First-principles data

crystal & space group & theory & result \\
\hline
triclinic Pt$_5$Au$_3$Ag$_2$ & P1 & GGA-PBEsol & mean separation ⟨d⟩ between platinum and its 12 closest neighbors 2.816 angstrom \\
orthorhombic MnFePdNi$_2$Pt$_3$ & Amm2 & GGA-PBE & mean separation ⟨d⟩ between platinum and its 12 closest neighbors 2.694 angstrom \\
orthorhombic Ti$_3$Co$_2$PtGeSi$_2$ & Amm2 & GGA-PBEsol & mean separation ⟨d⟩ between platinum and its 12 closest neighbors 2.717 angstrom \\
monoclinic Ti$_4$PdPtNi$_2$Si$_4$ & Pm & GGA-PBE & mean separation ⟨d⟩ between platinum and its 12 closest neighbors 2.716 angstrom; mean separation ⟨d⟩ between palladium and its 12 closest neighbors 2.719 angstrom \\
orthorhombic MnFePdNi$_3$Pt$_2$ & Amm2 & GGA-PBE & mean separation ⟨d⟩ between platinum and its 12 closest neighbors 2.656 angstrom \\